Within PBEsol, rhombohedral Li7TaO6 in R3 (under uniaxial strain of +1.5% in the [1-100] direction, other dimensions fixed) (remark: doubtful) is found to have an electron band mass of 2.34 m_e. monoclinic GeSi3 in Cm (under uniaxial strain of +1.5% in the [100] direction, other dimensions fixed) was studied in GFN1-xTB (tight binding), where its electron band mass equals 0.37 m_e. Within PBE, rhombohedral Pb3Zn2S4Se in R3m is found to have an electron band mass of 0.27 m_e. Within PBE, trigonal LaLuO3 in P3m1 (remark: doubtful) is found to have an electron band mass of 1.33 m_e. Within r2SCAN, SnGe2SiO8 in C2/m is found to have an electron band mass of 0.29 m_e. Within PBE, orthorhombic Si2CN4 in Aea2 (under biaxial strain of +2.4% in the (001) plane) (remark: doubtful) is found to have an electron band mass of 1.12 m_e. Ga8P7Sb in Cm (+3% uniaxial strain along [010]) was studied in PBE, where its electron band mass equals 0.15 m_e. Within LDA, hexagonal MgZn3Te4 in P6_3mc is found to have an electron band mass of 0.11 m_e. rhombohedral ZrSn3S8 in R-3m (+1.5% equibiaxial strain in (0001), other strain components zero) was studied in PBE, where its electron band mass equals 0.17 m_e. monoclinic Ge3SiO8 in C2/m was studied in PBE+D3(BJ), where its electron band mass equals 0.28 m_e. cubic SnSiO4 in F-43m was studied in LDA, where its electron band mass equals 0.50 m_e. LiAuI4 in P21/c (+1.5% biaxial strain in the (001) plane, other dimensions held) was studied in PBE+D3(BJ), where its electron band mass equals 0.55 m_e.